We ran r²SCAN+SOC on holes in orthorhombic BaGe₆N₈ (#44) and found that its Seebeck coefficient at 900 K (doping 1e+18 per cm³) is 794 μV/K, its Seebeck coefficient at 900 K (doping 1e+19 per cm³) is 596 μV/K, its Seebeck coefficient at 900 K (doping 1e+20 per cm³) is 398 μV/K and its Seebeck coefficient at 900 K (doping 1e+21 per cm³) is 200 μV/K.
We ran r²SCAN+rVV10 on rock salt magnesium telluride (T/K = 300) and found that its median free path (heat carriers) is 48 nm, its median speed (heat carriers) is 2.5 km/s and its median lifetime (heat carriers) is 22 ps.
We ran r²SCAN+SOC on holes in trigonal BaTiV₂O₈ (#164) and found that its Seebeck coefficient at 300 K (doping 1e+18 per cm³) is 634 μV/K, its Seebeck coefficient at 300 K (doping 1e+19 per cm³) is 436 μV/K, its Seebeck coefficient at 300 K (doping 1e+20 per cm³) is 238 μV/K and its Seebeck coefficient at 300 K (doping 1e+21 per cm³) is 62 μV/K.
We ran r²SCAN+U and HSE06 on orthorhombic ZnFeSnO₄ (#74) and found that its electronic permittivity is 3.92, its ionic permittivity is 6.24, its refractive index is 1.98, its birefringence is 0.058, its reflectance below the gap is 0.108 and its electronic polarisability is 9.69 Å³ per formula unit.
We ran HSE06+SOC on n-type carriers in tetragonal HgCdS₂ (#115) and found that its Seebeck coefficient at 900 K (doping 1e+18 per cm³) is -373 μV/K, its Seebeck coefficient at 900 K (doping 1e+19 per cm³) is -189 μV/K and its Seebeck coefficient at 900 K (doping 1e+20 per cm³) is -67 μV/K.
When trigonal Ba₃MnSb₂O₉ (#164) is calculated with r²SCAN+U, the mean phonon frequency (Ba) is 110 cm-1, the mean phonon frequency (Mn) is 200 cm-1, the mean phonon frequency (Sb) is 234 cm-1 and the mean phonon frequency (O) is 372 cm-1.
When LiAg3Ru2O6 (C2/m) (at 600 K) is calculated with DFT (r2SCAN), the frequency below which heat is carried (50%) is 57 cm-1 and the frequency below which heat is carried (90%) is 181 cm-1.
When n-type carriers in monoclinic Ag₃Rh(PO₄)₂ (#12) is calculated with HSE06+SOC, the highest power factor over relaxation time (with a coefficient of at least 100 microvolt per K, 300 K) is 3.1 ×10¹⁰ W/(m K² s).
We ran DFT (r2SCAN) on rhombohedral LaZnPO (#166) (T/K = 300) and found that its lattice thermal conductivity within one 100 nm grain (a) is 5.9 W/(m K), its lattice thermal conductivity within one 100 nm grain (b) is 5.9 W/(m K) and its lattice thermal conductivity within one 100 nm grain (c) is 2.7 W/(m K).
We ran PBEsol+SOC on CuAl2-type Ta₂Ni and found that its phonon energy below which half of the resistivity at 77 K lies is 13 meV.
When trigonal Mg₃Ta₆O₁₁ (#164) is calculated with DFT (r2SCAN), the isochoric specific heat at 298 K is 0.288 J/(g K).
When half-Heusler ZrRhBi is calculated with DFT (r2SCAN) (remark: signs depend on the cell's orientation), the piezoelectric strain coefficient (d14) is -10.5 pC/N.
When rhombohedral Y₆SeO₁₂ (#148) (T/K = 300) is calculated with DFT (r2SCAN), the lattice thermal conductivity is 5.8 W/(m K), the isotopically pure lattice thermal conductivity is 5.8 W/(m K), the lattice thermal conductivity in 100 nm grains is 3.8 W/(m K), the lattice thermal diffusivity is 2.4 mm²/s, the isochoric heat capacity is 2.45 MJ/(m³ K) and the heat capacity weighted anharmonic linewidth percent of frequency is 1.7.
We ran PBEsol+SOC on Nb3Te2 (I4/mmm) and found that its plasma energy (a) is 4.9 eV and its plasma energy (c) is 1.6 eV.
When monoclinic lutetia (#12) is calculated with DFT (r2SCAN), the rms displacement along one axis at 298 K (Lu) is 0.066 Å and the rms displacement along one axis at 298 K (O) is 0.078 Å.
When the Ca 2p core level of CaLaPd (I4mm) (reference: calcium, in space group 225) is calculated with DFT (r2SCAN), the binding energy from the Fermi level is 345.81 eV, the binding energy shift is -0.39 eV, the initial state part of the shift is -0.59 eV and the screening part of the shift is 0.20 eV.
When Ho₂MgSe₄ spinel is calculated with r²SCAN+rVV10 (remark: 4f levels left out), the energy above hull is 6 meV/atom and the density is 5.81 g/cm³.
When holes in monoclinic K(HF)(H₂PO₄) (#14) is calculated with r²SCAN+SOC (remark: The holes are so heavy that they may hop rather than move in bands, which the calculation assumes), the Seebeck coefficient at 300 K (doping 1e+18 per cm³) is 729 μV/K, the Seebeck coefficient at 300 K (doping 1e+19 per cm³) is 531 μV/K, the Seebeck coefficient at 300 K (doping 1e+20 per cm³) is 333 μV/K and the Seebeck coefficient at 300 K (doping 1e+21 per cm³) is 139 μV/K.
When hexagonal Zr₆CoAs₂ (#189) is calculated with DFT (r2SCAN) (remark: without LO-TO splitting), the highest zone-center phonon is 229 cm⁻¹.
When Ba2Gd(BO3)2Cl (P21/m) is calculated with r²SCAN and HSE06, the static dielectric constant is 12.
When orthorhombic TaPtS₅ (#63) is calculated with HSE06+SOC, the undoped carriers of each sign (300 K) is 2.7e+21 per cm³, the undoped carriers of each sign (600 K) is 2.7e+21 per cm³ and the undoped carriers of each sign (900 K) is 2.8e+21 per cm³.
We ran DFT (r2SCAN) on Mo 3d in hexagonal Zn₂Mo₃O₈ (#186) (reference: molybdenum, in space group 229) and found that its binding energy from the valence band top is 229.13 eV, its binding energy shift is 1.23 eV, its initial state part of the shift is 0.36 eV and its screening part of the shift is 0.87 eV.
We ran DFT (r2SCAN) on monoclinic Ca₂PtGaO₆ (#14) and found that its rms displacement at 298 K (Ga, a) is 0.064 Å, its rms displacement at 298 K (Ga, b) is 0.064 Å, its rms displacement at 298 K (Ga, c) is 0.063 Å, its rms displacement at 298 K (O, a) is 0.077 Å, its rms displacement at 298 K (O, b) is 0.079 Å and its rms displacement at 298 K (O, c) is 0.078 Å.
When tetragonal zinc thioaluminate (#121) is calculated with hybrid DFT (HSE06), the electronic permittivity is 4.64, the refractive index is 2.15, the birefringence is 0.006, the reflectance below the gap is 0.134 and the electronic polarisability is 19.0 Å³ per formula unit.